Simulation summary

r²SCAN run on Ta2NbSi3C6 (P3m1) finished: density of states within about 0.4 eV of the Fermi level = 0.316 states/eV per atom
HISS+SOC run on ordered HfZrCo2Zn0.5Cd0.5 (C2, #5) finished: density of states within about 0.4 eV of the Fermi level = 0.376 states/eV per atom, energy of mixing from HfZrCo2Zn and HfZrCo2Cd in the Imm2 structure = -6.130 meV/atom
HSE run on ordered Cd0.5Hg0.5Sn0.5Ge0.5As2 (I-4, #82) finished: density of states within about 0.4 eV of the Fermi level = 0.064 states/eV per atom, energy of mixing from Cd2SnGeAs4 and Hg2SnGeAs4 in the I-42m structure = 0.490 meV/atom
WC run on ordered Ba2.5Ca1.5Cd (P1, #1) finished: density of states within about 0.4 eV of the Fermi level = 1.269 states/eV per atom